1. Zr6Fe16Si7 in Fm-3m: DFT (PBE) formation energy per atom -0.56 eV per atom
2. ordered Hf₀.₅Ti₀.₅Si in Cmmm: LAK (remark: doubtful) mean Fermi velocity ⟨vF⟩ 4.246 10⁵ m/s
3. ordered HfS₀.₅Se₁.₅ in P3m1: optB88-vdW volume per atom 24.8 Å^3/atom
4. L12 Pt₃Al: DFT (PBE) volume per atom 15.0 Å^3/atom